DFT results

At the DFT (PBEsol) level, trigonal La6RhSn2 (space group P31m) shows an electronic DOS in a window of about ±0.4 eV centered on the Fermi energy of 1.233 states/eV per atom.
According to v2-sregTM, a neutral C vacancy defect (Vac_C) (site 2 of 3) in trigonal Ge4Si5C3 (space group P3m1) (cell size N_atoms = 36) has an electronic DOS in a window of about ±0.4 eV centered on the Fermi energy of 0.245 states/eV per atom.
At the r2SCAN+D3(BJ) level, V substituting for Hf (site 2 of 2) in Hf2ZrTi3N6 (space group P3m1) (1 in 8) (remark: doubtful: the average over energy may be far from the value at the Fermi level itself, and can even change the other way) shows an electronic DOS in a window of about ±0.4 eV centered on the Fermi energy of 0.329 states/eV per atom.
At the r2SCAN+SOC level, Zr incorporated on the Y sublattice (Zr_Y) (7-fold site) in rhombohedral Y4Ir2Pd (space group R-3m) (1/16 substitution) shows an electronic DOS in a window of about ±0.4 eV centered on the Fermi energy of 0.506 states/eV per atom.
According to DFT (PBEsol), Zr incorporated on the Sc sublattice (Zr_Sc) in rhombohedral Sc3RhPt3 (space group R-3) (doped with 16.7% zirconium) has an electronic DOS in a window of about ±0.4 eV centered on the Fermi energy of 0.520 states/eV per atom.
At the r2SCAN+SOC level, P substituting for Sb in a sheet of GeSbTe3 (1 in 8) shows an electronic DOS in a window of about ±0.4 eV centered on the Fermi energy of 0.466 states/eV per atom.
At the AM05 level, orthorhombic ScNiP (space group Pnma) shows an electronic DOS in a window of about ±0.4 eV centered on the Fermi energy of 0.287 states/eV per atom.
At the DFT (PBEsol) level, a neutral Rb vacancy defect (Vac_Rb) in tetragonal Rb2CaAgF6 (space group P4/mmm) (cell size N_atoms = 30) shows an electronic DOS in a window of about ±0.4 eV centered on the Fermi energy of 0.231 states/eV per atom.